crystal & symmetry & case & functional & remark & result \\
\hline
RuCl2(CO)2···N2H4 precursor complex on the gas-phase oxidative-addition pathway to Ru(NH2)2Cl2(CO)2 & - & singlet state & PW6B95-D3(BJ)//ωB97X-D3(BJ) & not checked against measurements & relative enthalpy ΔH at 298 K (isolated reactants taken as zero) -160.8 kJ mol⁻¹ \\
monoclinic-phase HfO$_2$ (-111), bare, then loaded with HBr at 0.8 per square nanometre & - & recoil ejection of H from the surface, hydrogen at a depth of 0.39 Å from the slab's highest atom, attached through 1 H–O bond, recoiling perpendicularly outward, 0 K, 1.31 nm² cell & r2SCAN molecular dynamics & not checked against measurements; from the kinematics of one elastic head-on hit from behind, so not a sputtering threshold & minimum He ion energy needed to transfer the threshold recoil energy 8.64 eV; minimum Ne ion energy needed to transfer the threshold recoil energy 30.7 eV; minimum Ar ion energy needed to transfer the threshold recoil energy 57.9 eV; minimum Kr ion energy needed to transfer the threshold recoil energy 118 eV; minimum Xe ion energy needed to transfer the threshold recoil energy 184 eV; minimum incident electron energy to transfer the threshold recoil energy 2.55 keV \\
θ-Al2O3 & C2/m & N on O's site next to a vacancy of Al, charge 0, spin 1, on the Al site with 4 O at a mean 1.77 Å and the O site with 3 Al at a mean 1.83 Å, about Cs symmetry, nucleus: Al with 6 O at 1.89 to 1.98 Å, part of the defect, 3.75 Å from the atom with the most spin & DD-PBE0 on HSE06 geometries & - & ²⁷Al nuclear quadrupole coupling constant (NQCC) 7.02 MHz; local spin population from Voronoi analysis 0.000 electrons \\
reaction CH3OH* → CH3* + OH* on Ru(10-15) precovered with 2.4 Me-amd per nm² & - & 1.69 nm² cell, Me-amd: N,N'-dimethylacetamidinate & optB88-vdW//rev-vdW-DF2 & the same calculation in rev-vdW-DF2 missed its lab check on clean surfaces' barriers & activation energy (E$_a$) relative to the adsorbed reactant state 1.45 eV; activation barrier for the back reaction starting from separately adsorbed products 2.13 eV; apparent activation energy relative to the gas-phase reactant 0.67 eV \\
GaN(0001) with 75 % Cl coverage relative to top-layer Ga & - & etch step *GaCl2 + HCl(g) → *GaCl2-Cl + H (on 1 N), where Cl is shared with Ga and Ga (HCl splitting its H-Cl bond), 1.05 nm^2 surface supercell & HSE06-D3(BJ)//r2SCAN+rVV10 & not checked against measurements; a higher saddle may lie on the way; a lower path may exist; the polar slab has an unscreened field; the saddle covers only a later part of the step; the saddle covers only part of the step & reverse barrier 1.06 eV \\
gas-phase conversion of Rh(acac) into RhH(acac)(SH) by oxidative addition of H$_2$S & - & acac: acetylacetonate & ωB97X-D3(BJ) & - & charge on the rhodium centre in the product by Hirshfeld partitioning 0.39 e \\
bare Al(111) surface & - & band of the umbrella of CH3 bonded to Si (3 modes per cell) at the reacting site after the step SiMe3(NMe2) → SiMe3* + NMe2*, supercell cross-section 1.1 nm² & PBEsol & not checked against measurements; the product may have lower forms & integrated IR absorption intensity per cell, polarised along the surface normal 1.4 km/mol \\
ZrSi$_2$ & Cmcm & freestanding [100]-oriented nanowire, 0.83 nm in diameter,, 12 atoms per unit cell, composition Zr$_4$Si$_8$ & PBEsol on rescaled r2SCAN geometries & this method missed its lab check on elements' work functions; partly reconstructed from the ideal cut & workfunction ϕ 4.10 eV \\
potassium in place of an tantalum atom in amorphous Ta$_{50}$N$_{32}$O$_{18}$ & - & mean of the per-site values & RPBE on r2SCAN geometries & not checked against measurements; a learned potential made the glass; only 1 site gave a value; sites were chosen for an easy hop of the host's atom & migration barrier into a neighboring Ta vacancy 0.08 eV \\
bare Mo(110) surface & - & band of the symmetric Mo-O stretch of O bonded to C and two Mo (mixed with the skeletal bend at O bonded to C and two Mo; one mode per cell) at the reacting site after the step OMe* → H2C=O* + H* (earlier: OMe is adsorbed alone), supercell cross-section 1.1 nm² & rev-vdW-DF2 & the product may have lower forms & average interatomic distance in the bonds that stretch 2.103 angstrom \\
C on N's site with added H near the interface of pseudomorphic Al0.25Ga0.75N on GaN(0001) & - & 3.6 Å into the Al0.25Ga0.75N from interface 1, the Ga face, (0001), of GaN against Al0.25Ga0.75N & HISS & one site in one model; shallow levels aren't counted & defect charge q stable over the whole GaN bandgap 0.00 e \\
H-decorated V_Ga near the Al$_2$O$_3$/GaN(0001) interface & - & at a depth of 3.4 Å in GaN, measured from interface 1 between its Ga face (0001) and Al$_2$O$_3$ & HSE06 & one site in one model & integrated spin density in charge state -1 1 μ_B; shortest bond length of the H atom, to N, charge state -1 1.028 angstrom; intrinsic atomic orbital charge, H atom, q = -1 0.33 e; largest local magnetic moment by Hirshfeld analysis, on N, charge state -1 0.74 μ_B \\
hydroxylated α-cristobalite SiO$_2$(101) (single silanols, 4.9 OH/nm²) & - & C atom (in C4H11N2, which has no bond to the surface; bonded to 3 H and N; one of 2 alike) of reacted N,N'-dimethylacetamidine (turned into C4H11N2 (with H from the slab, with no bond to the surface)), adsorbate coverage of 0.61 per nm² & HSE06 ΔSCF on r2SCAN+rVV10 geometries & not checked against measurements; other products may be lower & core-level C 1s binding-energy shift (relative to C bonded to 3 H and N in gaseous HMe-amd, a mean over 2 such atoms) 0.91 eV \\
Ge(111), with one Br on each top Ge atom & - & etch step (*Ge)3GeBr + H2O(g) + H2O(g) → (*Ge)3Ge(OH) + HBr(g) + H2O(g) (H2O replacing Br, with a second H2O as the proton's relay), 1.25 nm² cell & r2SCAN+rVV10 & not checked against measurements & E$_{coads}$ of both molecules before reaction (negative if bound) -0.54 eV; reaction energy from the separated reactants to the separated products 0.67 eV; ΔE from separated reactants to adsorbed products, prior to desorption -0.17 eV; E$_{des}$ of both gaseous products 0.84 eV \\
amorphous Ga-Zn oxide (Ga:Zn = 1:2) & - & Zn atom (bonded to 4 O; 3.82 Å from the defect) at interstitial H (charge -1; as a hydroxyl; nearest metals Zn at 2.4 Å, Zn at 2.4 Å, Ga at 2.5 Å, Zn at 2.9 Å and Zn at 3.1 Å) & r2SCAN & not checked against measurements; a learned potential made the glass; metals trap two of the electrons, and in HSE06 such forms are almost never as stable as charge +1; includes a lasting rearrangement of the glass; without the cell's charged background, about 0.2 eV higher per unit of positive charge; with the core hole its sign may differ & initial-state Zn 1s core-level binding energy shift relative to the Zn average in the defect-free film 0.40 eV; Zn 1s binding energy shift in the initial-state approximation, relative to the same atom without the defect 0.07 eV \\
isolated slab with 3 metal-atom layers built from bulk ferroelectric Pca21 ZrO$_2$ in the (001) orientation & - & polarization along c, 1 F⁻ adsorbed on the positive surface and 1 O replaced by F on the negative surface per 27 Å² cell & LDA on r2SCAN+rVV10 geometries & not checked against measurements; the bare film is only metastable & reaction energy ΔE$_r$ of the bare film with HF, releasing H$_2$O, per pair of charges placed on the faces (negative if exothermic) -4.071 eV \\
hydroxylated bixbyite In$_2$O$_3$(111) surface with 3.4 bridging OH/nm² & - & band of the Hf-O stretch of O bonded to Hf and three In (mixed with the symmetric In-O stretch of O bonded to Hf and three In; one mode per cell) at the reacting site after the step O-H* + HfCl4 → O-HfCl3* + HCl, supercell cross-section 1.8 nm² & PBEsol & not checked against measurements; the product may have lower forms & integrated IR absorption intensity per cell, polarised along the surface normal 110 km/mol \\
Pt$_2$Si & I4/mmm & cleavage along the (001) plane, interlayer spacing 1.49 Å at the cut, Si termination on one face and Pt on the other & PBEsol on rescaled r2SCAN geometries & not checked against measurements & work of cleavage into two relaxed (1×1) surfaces 4.02 J m⁻²; unrelaxed cleavage energy (total for both faces) 4.17 J m⁻²; critical stress σ$_c$ for rigid cleavage, estimated at the r²SCAN peak-stress opening 28.4 GPa \\
bare (0001) surface of β-Si$_3$N$_4$ & - & reaction SiCl3* → SiCl2* + Cl* (further dissociation; following Si2Cl6 → SiCl3* + SiCl3*; the grafted Si is bonded to one N of the surface; SiCl3 = trichlorosilyl), periodic surface cell, 1.50 nm² & rev-vdW-DF2//r2SCAN+rVV10 & not checked against measurements; other bonds change too; the starting surface has a lower form & reverse barrier 3.21 eV \\
bare W(110) surface & - & band of the symmetric C-H stretch of CH3 bonded to Si (one mode per cell) at the reacting site after the step SiMe3(NMe2) → SiMe3* + NMe2*, supercell cross-section 1.1 nm² & rev-vdW-DF2 & the product may have lower forms & average interatomic distance in the bonds that stretch 1.105 angstrom \\
amorphous indium gallium zinc oxide with an atomic ratio of In:Ga:Zn = 5:1:6 & - & O atom (bonded to 3 In and 1 Zn; 3.56 Å from the defect) at an O vacancy (charge +2; the missing O was bonded to 4 Zn; nearest metals Zn at 2.5 Å, Zn at 2.6 Å, Zn at 2.6 Å, Zn at 2.9 Å and Zn at 3.0 Å) & r2SCAN & not checked against measurements; a learned potential made the glass; without the cell's charged background, about 0.2 eV higher per unit of positive charge; with the core hole its sign may differ & initial-state O 1s core-level binding energy shift relative to the O average in the defect-free film 0.20 eV; O 1s binding energy shift in the initial-state approximation, relative to the same atom without the defect -0.10 eV \\
wurtzite ZnO containing 8.33 at.% calcium relative to total cations & - & uniform switching path through layered-hexagonal, (0001) film, ε$_{biax}$ = +2%, one quasirandom Zn$_{44}$Ca$_4$O$_{48}$ cell & r2SCAN+rVV10 & not checked against measurements & barrier height for polarization switching 129.0 meV per formula unit; relative energy of the reversed state (initial state = 0, dopants not redistributed) 0.0 meV per formula unit; spontaneous polarization P$_s$ (half the switched charge along c) 71.1 μC/cm² \\
gas-phase dissociative ionization e⁻ + AsMe2(NHtBu) → AsMe2 + NHtBu⁺ (rearranged) + 2 e⁻ & - & - & B2GP-PLYP-D3(BJ)//ωB97X-D3(BJ) & not checked against measurements & thermodynamic threshold (T = 0 K) 7.64 eV \\
amorphous indium gallium zinc oxide with an atomic ratio of In:Ga:Zn = 4:1:1 & - & O atom (bonded to 3 In and 1 Ga; 2.57 Å from the defect) at interstitial H (charge -1; as H on metal; nearest metals Ga at 1.6 Å, In at 2.8 Å, In at 3.1 Å, In at 3.3 Å and Ga at 3.3 Å) & LAK on r2SCAN geometries & such values missed their lab check; a learned potential made the glass; usually not the lowest form at this charge & ¹⁷O C_Q -2.22 MHz \\
silicon (100)-(2×1) with each dimer atom bonded to one chlorine, after 3.4 per nm² of the chlorine is replaced by fluorine & - & one impact of a neutral 25 eV Ar atom, incident at 0° to the surface normal, trajectory 1.55 Å from F (height 1.5 Å above the top) and 1.89 Å from a top-level Si, 0 K slab, snapshot at peak projectile force & r2SCAN+rVV10 on r2SCAN geometries & not checked against measurements; one trajectory, not a mean & potential energy relative to the slab at rest and the projectile at infinity 12.77 eV \\
unmodified AlN (10-10) surface & - & ordered monolayer of the carboxylic acid C12H24O3 (R-COOH → RCOO* + H*, R = 11-hydroxyundecyl, H* on a surface anion), 4.32 molecules/nm², 2 per cell & rev-vdW-DF2 & this kind of calculation missed its lab check; such changes were mostly too negative & vacuum level shift ΔE$_{vac}$ on coating, excluding band bending -0.47 eV \\
a-In-Zn-O (cation ratio In:Zn = 2:1) & - & O atom (bonded to 3 In and 1 Zn; 2.73 Å from the defect) at an O vacancy holding two H (charge +2; as one H on metal and a hydroxyl; the missing O was bonded to 4 In; nearest metals In at 1.9 Å, In at 2.4 Å, In at 2.5 Å, In at 2.9 Å and Zn at 3.5 Å) & LAK on r2SCAN geometries & such values missed their lab check; a learned potential made the glass & ¹⁷O C_Q -1.88 MHz \\
amorphous indium gallium zinc oxide with an atomic ratio of In:Ga:Zn = 3:2:1 & - & O atom (neighbours Ga at 1.92 Å (which has 4 O), Ga at 1.96 Å (4 O), Ga at 1.97 Å (4 O), In at 2.45 Å (6 O); 2.22 Å from the defect) at an O vacancy (charge +2; the missing O was bonded to 1 In and 2 Ga; nearest metals Ga at 1.9 Å, Ga at 2.1 Å, In at 2.1 Å, In at 3.3 Å and Ga at 3.5 Å) & r2SCAN with half a core hole & such values missed their lab check; a learned potential made the glass; includes a lasting rearrangement of the glass & O K-edge onset energy relative to that of the same atom in the defect-free cell 0.39 eV; ΔE$_{centroid}$ (O K-edge XAS, relative to the same atom without the defect) -0.09 eV \\
rhombohedral LaAlO$_3$ & - & Ni replacing Al (Ni$_{\mathrm{Al}}$) & HSE06 & this charge state isn't settled & Ni–O nearest-neighbour bond length for charge +1 1.87 angstrom; off-centre displacement of the Ni atom at charge +1 0.00 angstrom; Ni–O nearest-neighbour bond length for charge 0 1.88 angstrom; off-centre displacement of the Ni atom at charge 0 0.00 angstrom; Ni–O nearest-neighbour bond length for charge -1 2.01 angstrom; off-centre displacement of the Ni atom at charge -1 0.00 angstrom \\
(0001) face of hexagonal-phase La$_2$O$_3$ after hydroxylation, with OH at an areal density of 10.0 nm⁻² & - & O atom (bonded to C; accepting 3 H bonds from O) of intact adsorbed hexafluoroacetylacetone (enol), adsorbate coverage of 0.83 per nm² & r2SCAN on r2SCAN+rVV10 geometries & one of several forms of this termination; the surface is metastable, as it has a lower form; a bond of the surface opens & atoms-in-molecules (AIM) charge on O in the ground state -1.25 e \\
O vacancy near the amorphous La$_2$O$_3$/amorphous SiO$_2$ interface & - & distance to interface 1 = 0.3 Å, in a-SiO$_2$, nearest neighbors 2 × La, 1 × Si & TASK & one site in one model; not converged with the cell's size; the same calculation in HSE06 missed its lab check & U_eff = E(q+1) + E(q−1) − 2E(q) at q = +1 -0.57 eV \\
aqueous conversion of [Co(C6H6NO6)(H2O)2]⁻ (distorted octahedral, quartet, ligand bound by 1 amine N and 3 carboxyl O) to [Co(C6H6NO6)(H2O)3]⁻ (capped octahedral, quartet, ligand bound by 1 amine N and 3 carboxyl O) & - & balanced by liquid water; ligand, in any protonation state: nitrilotriacetate & ωB97M-V/SMD//B3LYP-D4 with no outer waters & not checked against measurements & ΔG° at 25 °C 11.0 kJ mol⁻¹ \\